First-principles data

Formula, Space group, Case, Method, Remark, Result
HfNbRuZn, I4/mmm, -, optB88-vdW, -, D(E) averaged from about 0.2 eV below to about 0.2 eV above EF 0.784 states/eV per atom
InBiO4, Cmmm, +0.75% biaxial strain in the (001) plane, HSE06 hybrid DFT, -, computed VBM–CBM gap 0.93 eV
Ir2In3, P-3m1, -, DFT (PBEsol), -, D(E) averaged from about 0.2 eV below to about 0.2 eV above EF 0.593 states/eV per atom; polycrystalline shear modulus in the Voigt-Reuss-Hill approximation 54.18 GPa; Young's modulus (Voigt–Reuss–Hill average) 145.2 GPa; elastic tensor component C11 219.0 GPa; elastic tensor component C12 120.9 GPa; elastic tensor component C13 100.8 GPa
MgPtPdGa, Pmmm, -, optB88-vdW, doubtful: it includes the strain energy of another functional's geometry, formation energy from the elements -0.66 eV/atom
AuNi2In, I-4m2, -, r2SCAN meta-GGA, -, "D(E) averaged from about 0.2 eV below to about 0.2 eV above EF 0.567 states/eV per atom; average electron speed at the Fermi level 4.873 10⁵ m/s; free-carrier plasma energy averaged over all directions 5.280 eV; basal-plane Drude plasma energy ħω_p 4.689 eV; bare c-axis plasma frequency ωp,c 6.298 eV; bulk resistivity × MFP, directional mean 10.13 10⁻¹⁶ Ω m²"
GaAl3P2Bi2, R3m, -0.75% biaxial strain parallel to (0001), SG4, -, elastic strain energy 1.124 meV per atom; average in-plane stress (σxx + σyy)/2 (tensile > 0) -0.923 GPa
MgPb4Se2S3, Imm2, -, DFT (PBEsol), -, atomic volume 25.3 Å3/atom
ScIn2AlN4, Cmmm, -, MACE-MPA-0 (machine-learned potential), without LO-TO splitting, ω_max(Γ) 595 cm-1
K4InIBr4, I4/m, -, r2SCAN meta-GGA, -, atomic volume 37.8 Å3/atom
NaAu3TiS4, P-43m, -, DFT (PBEsol), -, bulk modulus B0 52 GPa
MgZn3Zr4Rh4, I4mm, -, MS0, -, D(E) averaged from about 0.4 eV below to about 0.4 eV above EF 0.635 states/eV per atom
CsCuC2, P4/mmm, -, r2SCAN meta-GGA, -, formation energy from the elements 0.17 eV/atom
Ge2STe, Cm, "(100)-plane biaxial strain: +1.5%, cell clamped out of plane", HSE06 hybrid DFT, -, computed direct band gap 1.174 eV; elastic strain energy 3.590 meV per atom; average in-plane stress (σxx + σyy)/2 (tensile > 0) 1.663 GPa
CoBiS4, C2/m, -, rVV10, without LO-TO splitting, ω_max(Γ) 300 cm-1
Fr4K2I5Br, C2/m, -, r2SCAN meta-GGA, -, largest normal-mode wavenumber at the simulation cell's Brillouin-zone center 108.8 cm-1; ΔE_mix vs. P-3m1 Fr2KI3 and P-3m1 Fr2KBr3 1.520 meV per atom
Al5P4As, I-4m2, under 2 GPa pressure, revTPSS, -, atomic volume 20.6 Å3/atom